First-principles data

- NH3 adsorbed on Mo(321) precovered with 2.7 CH2CHCH2 per nm², 1.11 nm² cell: r2SCAN+rVV10//rev-vdW-DF2 (remark: the same calculation in rev-vdW-DF2 missed its lab check on clean surfaces) surface binding energy of the adsorbate, E_b (negative if bound) -0.88 eV, change in adsorbate binding energy from the clean surface (positive = weakened, negative = strengthened) 0.41 eV